First-principles data

We ran HSE03 on neutral P_{In} (site 2 of 2) in In₃AlP₂As₂ in #5 (32-atom cell) and found that its theoretical gap between filled and empty levels is 0.000 eV and its largest spin moment on one atom is 0.000 μB.
We ran HSE06 on Hf_{Zr} (13-fold site) in Zr₆CoSn₂ in #189 (1 in 18) (remark: doubtful: it includes the strain energy of another functional's geometry) and found that its substitution energy is 0.20 eV.
We ran HSE12s on the Ti₂NiAl₃ (10-10) surface in #194 (4.4 Å film) (remark: doubtful) and found that its work function is 4.24 eV.
We ran r²SCAN on Ga_{Sn} (next to 1 Ge and 3 Si) in SnGeSi₄ in #156 (1 in 6) (remark: doubtful) and found that its substitution energy is -0.37 eV.
When Cr substituting for Fe in MnFeIr2Co2Ga2 in P-4m2 (1 in 4) is calculated with PBEsol, the lattice constant a is 4.136 Å, the lattice constant c is 5.861 Å, the mean distance from the doped site to its 8 nearest neighbours is 2.533 Å and the change in volume per atom is 0.064 %.
We ran PBEsol+DMFT on a neutral V vacancy in V2WB6 in P6/mmm (27-atom cell) and found that its largest lasting moment of a d shell in the paramagnet is 0.183 μB and its largest instantaneous moment of a d shell is 1.792 μB.
We ran HSE06 on neutral v_{Al} (next to 6 Al, 2 Pt, 2 Rh and 4 Ru) in RuRhPtAl₃ in #38 (24-atom cell, from the pure elements) (remark: doubtful: it includes the strain energy of another functional's geometry) and found that its formation energy is 3.52 eV.
When the CsNiI₃ (10-10) surface in #194 (20.5 Å film) is calculated with PBEsol (remark: not the ground state), the largest spin moment on one atom is 1.235 μB.
We ran SCAN+rVV10 on the Sr₄Pt₂Au (0001) surface in #166 (8.5 Å film) and found that its density of states within about 0.2 eV of the Fermi level is 0.444 states/eV per atom.
We ran PBEsol+D3 on a neutral Ga vacancy (site 1 of 2) in Ga4GeSiO10 in P-1 (32-atom cell) (remark: doubtful: the cell, or its vacuum, may be too small for this result) and found that its theoretical widest gap near the Fermi level is 2.254 eV and its theoretical gap between filled and empty levels is 0.024 eV.
When Cu_{Ag} in Zr₃Ag in #223 (1 in 8) is calculated with r²SCAN, the lattice constant a is 5.534 Å, the mean distance from the doped site to its 12 nearest neighbours is 3.061 Å and the change in volume per atom is -0.730 %.
When neutral v_{Te} in SrLaTeSe in #160 (28-atom cell, from the pure elements) is calculated with PBEsol, the formation energy is 3.99 eV.
When the MgIn₂P₂ (10-10) surface in #194 (13.6 Å film) is calculated with MS0, the density of states within about 0.2 eV of the Fermi level is 0.418 states/eV per atom.
When HgZn₂Te₃ in #156 is calculated with PBEsol, the bulk modulus is 47 GPa.
When Ni_{Cu} in CuAs₃O₈ in #12 (1 in 4) is calculated with vdW-DF (remark: doubtful: the moment doesn't fit the electron count, so bands are partly filled on this k-mesh), the theoretical gap between filled and empty levels is 0.000 eV.
We ran LDA on Cu substituting for Mg in MgTi2O4 in I41/amd (1 in 4) (remark: doubtful: the cells may differ in a second way, such as a distortion that only some of them made, so their differences needn't come from the stated change) and found that its density of states within about 0.4 eV of the Fermi level is 0.447 states/eV per atom.